Simulation summary

Formula, Symmetry, Case, Functional, Density of states within about 0.4 eV of the Fermi energy [states/eV per atom]
Ta3Nb3As2P4, Imm2, "neutral Nb-on-Ta antisite (next to 6 P), 48-atom cell", r2SCAN+SOC, 0.191